First-principles data

the aqueous cleavage of the Ge-O bond of Ge(OH)3-OSiH3 (a cluster model of SiGe's oxide) by H3PO4, 3 further explicit waters, etchant at 1 mol/L, associative path
functional: LC-ωPBE-D3(BJ)/SMD//B3LYP-D4
remark: this method missed its lab check; the change with temperature is unreliable
log10(k_Eyring/s⁻¹) per bond at 80 °C with 1 mol/L etchant: 5.0
log10(k_Eyring/s⁻¹) per bond at 160 °C with 1 mol/L etchant: 4.3

aqueous SiF3-OSiF3 + OH⁻ reaction (Si–O cleavage, SiO2 cluster model), 1 M etchant, 3 more waters treated explicitly, associative channel
functional: ωB97M-V/C-PCM//B3LYP-D4
remark: this method missed its lab check; the change with temperature is unreliable
log10(k_Eyring/s⁻¹) per bond at 80 °C with 1 mol/L etchant: 4.2

the aqueous cleavage of the Sn-O bond of Sn(OH)3-OSn(OH)2CH3 (a cluster model of a tin-oxo resist) by H3PO4, 3 further explicit waters, etchant at 1 mol/L, a path on which the metal first binds the new group
functional: LC-ωPBE-D3(BJ)/SMD//B3LYP-D4
remark: this method missed its lab check; the change with temperature is unreliable; rough, as its top isn't a saddle; the metal has fewer neighbors than in many solids, so may react far more easily than its film; the metal may hold too few waters; ωB97M-V's barriers on metals are below measured ones; forms with a further bridge, which can be much lower, were left out
log10(k_Eyring/s⁻¹) per bond at 80 °C with 1 mol/L etchant: 5.3
log10(k_Eyring/s⁻¹) per bond at 160 °C with 1 mol/L etchant: 6.7

reaction SiH(SiH3)2-SiH3 + H3PO4 (Si-Si cleavage, aqueous, Si cluster model), microsolvated by 3 additional H2O, c(etchant) = 1 mol/L, direct path without an adduct
functional: LC-ωPBE-D3(BJ)/SMD//B3LYP-D4
remark: this method missed its lab check; the change with temperature is unreliable
log10(k_Eyring/s⁻¹) per bond at 80 °C with 1 mol/L etchant: -11.7
log10(k_Eyring/s⁻¹) per bond at 160 °C with 1 mol/L etchant: -9.1

the aqueous cleavage of the Ge-Si bond of Ge(GeH3)(SiH3)(OH)-SiH3 (a cluster model of SiGe) by HF, 3 further explicit waters, etchant at 1 mol/L, direct path with no adduct
functional: LC-ωPBE-D3(BJ)/SMD//B3LYP-D4
remark: this method missed its lab check; the change with temperature is unreliable; ωB97M-V's barriers for Ge and SiGe are far above those from measured etch rates
log10(k_Eyring/s⁻¹) per bond at 80 °C with 1 mol/L etchant: -13.0

aqueous silicon–silicon bond oxidation in the Si(OH)3–SiH3 cluster model of Si with peracetic acid as the oxidizer, 3 more waters included explicitly, 1 mol dm⁻³ etchant, oxidation proceeds stepwise
functional: r2SCAN-D4/SMD//B3LYP-D4
remark: this method missed its lab check; the change with temperature is unreliable
log10(k_Eyring/s⁻¹) per bond at 80 °C with 1 mol/L etchant: 0.1

water-induced Si–O bond scission in aqueous Si(OH)3-OSiH3 (a molecular model of SiO2), no further explicit waters, etchant at 1 mol/L, associative path
functional: DLPNO-CCSD(T)/CBS//B3LYP-D4 plus ωB97M-V/SMD solvation
remark: this method missed its lab check; the change with temperature is unreliable
log10(k_Eyring/s⁻¹) per bond at 80 °C in pure water: -10.6
log10(k_Eyring/s⁻¹) per bond at 160 °C in pure water: -7.3

the aqueous cleavage of the Si-N bond of Si(OSiH3)2(OH)-NHSiH3 (a cluster model of silicon oxynitride) by OH⁻, 3 further explicit waters, etchant at 1 mol/L, associative path
functional: ωB97M-V/C-PCM//B3LYP-D4
remark: this method missed its lab check; the change with temperature is unreliable; ωB97M-V's Si-N barriers are far below those from measured etch rates
log10(k_Eyring/s⁻¹) per bond at 80 °C with 1 mol/L etchant: 5.8